{"formula": "monoclinic BaPbTiSe4", "sg": "P2_1/m, No. 11", "xc": "GGA-PBEsol", "formation enthalpy [eV per atom]": -1.17}
{"formula": "orthorhombic BaNd2O4", "sg": "Cmcm, No. 63", "xc": "GGA-PBEsol", "formation enthalpy [eV per atom]": -3.21}
{"formula": "Cu2AlBS4", "sg": "Aem2", "xc": "HSE", "formation enthalpy [eV per atom]": -0.66}
{"formula": "monoclinic NbMo3Se6Te2", "sg": "Cm, No. 8", "xc": "rev-vdW-DF2", "formation enthalpy [eV per atom]": -0.60}